compound, space group, system, theory, theoretical widest gap near the Fermi level [eV], theoretical gap between filled and empty levels [eV]
In3AsS3, "P1, #1", "Si dopant on an As site (Si_As), substituted fraction x = 1/4", HSE06 hybrid DFT, 0.892, 0.000